Simulation summary

At the vdW-DF-cx level, cubic CuV<sub>2</sub>S<sub>4</sub> (space group #227) (under 3 GPa pressure) (remark: doubtful: the run may have ended in a false, metastable or unconverged electronic or spin state) shows an average DOS within approximately ±0.4 eV of the Fermi level of 0.861 states/eV per atom, a spin polarisation of the electronic states near the Fermi level of 46.79 % and a largest on-site spin moment of 1.078 μ_B.
At the DFT (PBEsol) level, orthorhombic HfTi<sub>3</sub>Si<sub>8</sub> (space group #21) ((001) biaxial strain, ε<sub>∥</sub> = +2%, ε<sub>⊥</sub> = 0) shows an average DOS within approximately ±0.4 eV of the Fermi level of 0.357 states/eV per atom.
At the DFT (PBE) level, hexagonal TaVN<sub>2</sub> (space group #174) (biaxial ε<sub>∥</sub> = -1%, (0001) plane) shows an average DOS within approximately ±0.4 eV of the Fermi level of 0.247 states/eV per atom, an energy relative to the unstrained structure of 4.657 meV per atom and an avg. in-plane stress (+ = tension) of -6.692 GPa.
At the rev-vdW-DF2 level, Pt4S3Se5 (space group P3m1) (+1.2% biaxial strain in the (0001) plane) shows an average DOS within approximately ±0.4 eV of the Fermi level of 0.263 states/eV per atom, an energy relative to the unstrained structure of 3.155 meV per atom and an avg. in-plane stress (+ = tension) of 2.136 GPa.
According to revPBE, orthorhombic NiFe<sub>7</sub>B<sub>4</sub> (space group #35) has an average DOS within approximately ±0.4 eV of the Fermi level of 0.753 states/eV per atom, a spin polarisation of the electronic states near the Fermi level of -14.39 % and a largest on-site spin moment of 1.943 μ_B.
According to r2SCAN meta-GGA, Nb3AlC2 (space group P63/mmc) has an average DOS within approximately ±0.4 eV of the Fermi level of 0.267 states/eV per atom, a G<sub>Hill</sub> of 145.4 GPa, an E<sub>VRH</sub> of 355.0 GPa, an elastic stiffness c11 of 405.3 GPa, an elastic stiffness c12 of 107.0 GPa and an elastic stiffness c13 of 131.6 GPa.
According to DFT (PBE), trigonal Cu<sub>2</sub>SSe (space group #156) ((0001) biaxial strain, ε<sub>∥</sub> = +2%, ε<sub>⊥</sub> = 0) has an average DOS within approximately ±0.4 eV of the Fermi level of 0.349 states/eV per atom.
According to LAK, trigonal Ga<sub>4</sub>Al<sub>2</sub>N<sub>3</sub>As<sub>3</sub> (space group #156) has an average DOS within approximately ±0.4 eV of the Fermi level of 0.060 states/eV per atom.
At the DFT (PBEsol) level, monoclinic HfWO<sub>4</sub> (space group #7) (uniaxial [001] strain of +3%, laterally clamped) shows an average DOS within approximately ±0.4 eV of the Fermi level of 0.364 states/eV per atom.
According to DFT (PBEsol), WIr3O8 (space group R-3) has an average DOS within approximately ±0.4 eV of the Fermi level of 0.320 states/eV per atom.
At the DFT (PBE) level, tetragonal La<sub>2</sub>MoAl<sub>8</sub> (space group #123) shows an average DOS within approximately ±0.4 eV of the Fermi level of 0.609 states/eV per atom.
At the DFT (PBE) level, orthorhombic V<sub>2</sub>NbMoO<sub>8</sub> (space group #65) (biaxial ε<sub>∥</sub> = -1%, (100) plane) shows an average DOS within approximately ±0.4 eV of the Fermi level of 0.490 states/eV per atom, a spin polarisation of the electronic states near the Fermi level of 52.43 %, a largest on-site spin moment of 1.359 μ_B, an energy relative to the unstrained structure of 3.699 meV per atom and an avg. in-plane stress (+ = tension) of -5.344 GPa.
According to DFT (PBEsol), Ti3SiSe8 (space group C2/m) has an average DOS within approximately ±0.4 eV of the Fermi level of 0.361 states/eV per atom.
At the DFT (PBEsol) level, orthorhombic NaCuVO<sub>4</sub> (space group #63) (remark: doubtful) shows an average DOS within approximately ±0.4 eV of the Fermi level of 0.299 states/eV per atom.
According to rev-vdW-DF2, rhombohedral Si<sub>7</sub>C<sub>4</sub>Ge<sub>3</sub> (space group #160) has an average DOS within approximately ±0.4 eV of the Fermi level of 0.254 states/eV per atom.
At the PBE+D3(BJ) level, hexagonal TaWMo<sub>2</sub>Se<sub>8</sub> (space group #187) ((11-20) biaxial strain, ε<sub>∥</sub> = -1.5%, ε<sub>⊥</sub> = 0) shows an average DOS within approximately ±0.4 eV of the Fermi level of 0.206 states/eV per atom, an energy relative to the unstrained structure of 4.323 meV per atom and an avg. in-plane stress (+ = tension) of -2.243 GPa.
According to DFT-LDA, cubic BaPbFeBiO<sub>6</sub> (space group #216) (spin-polarized, FM) (remark: doubtful) has an average DOS within approximately ±0.4 eV of the Fermi level of 0.171 states/eV per atom and a spin polarisation of the electronic states near the Fermi level of -59.70 %.
At the rev-vdW-DF2 level, Ti2GaAl (space group Pmm2) shows an average DOS within approximately ±0.4 eV of the Fermi level of 0.773 states/eV per atom.
At the DFT-LDA level, NbW3S8 (space group P63/mmc) shows an average DOS within approximately ±0.4 eV of the Fermi level of 0.251 states/eV per atom.
At the LDA+U level, tetragonal CdO (space group #129) (remark: doubtful) shows an average DOS within approximately ±0.4 eV of the Fermi level of 0.134 states/eV per atom.
According to r2SCAN meta-GGA, TaNbSe5 (space group Cmcm) (at 1 GPa) has an average DOS within approximately ±0.4 eV of the Fermi level of 0.465 states/eV per atom.
According to DFT (PBEsol), Hf3VO8 (space group Immm) (remark: doubtful) has an average DOS within approximately ±0.4 eV of the Fermi level of 0.284 states/eV per atom and a spin polarisation of the electronic states near the Fermi level of 99.52 %.
At the DFT (PBEsol) level, orthorhombic Ni<sub>2</sub>Si shows an average DOS within approximately ±0.4 eV of the Fermi level of 0.413 states/eV per atom.
At the r2SCAN meta-GGA level, TaVSi4 (space group P2) shows an average DOS within approximately ±0.4 eV of the Fermi level of 0.356 states/eV per atom.
At the DFT (PBEsol) level, TiPt7Si8 (space group Pm) shows an average DOS within approximately ±0.4 eV of the Fermi level of 0.368 states/eV per atom.
According to DFT-LDA, tetragonal TiNbN<sub>2</sub> (space group #123) has an average DOS within approximately ±0.4 eV of the Fermi level of 0.449 states/eV per atom.
According to r2SCAN+rVV10, orthorhombic Ru<sub>2</sub>WVO<sub>8</sub> (space group #65) has an average DOS within approximately ±0.4 eV of the Fermi level of 0.545 states/eV per atom.
According to DFT-LDA, hexagonal Mg2Ni (space group P6222) (+2.4% biaxial strain in the (10-10) plane) has an average DOS within approximately ±0.4 eV of the Fermi level of 0.522 states/eV per atom.
At the DFT (PBE) level, monoclinic TaNbO<sub>4</sub> (space group #14) (+1.5% [100] uniaxial strain) shows an average DOS within approximately ±0.4 eV of the Fermi level of 0.428 states/eV per atom.
According to DFT (PBE), trigonal Li<sub>13</sub>Sn<sub>5</sub> (space group #164) (+1.6% [1-100] uniaxial strain) has an average DOS within approximately ±0.4 eV of the Fermi level of 0.190 states/eV per atom.
At the r2SCAN+rVV10 level, hexagonal GaPN<sub>2</sub> (space group #189) shows an average DOS within approximately ±0.4 eV of the Fermi level of 0.257 states/eV per atom.
At the revTPSS level, Ta6NbC7 (space group R-3m) (at 6 GPa) shows an average DOS within approximately ±0.4 eV of the Fermi level of 0.309 states/eV per atom.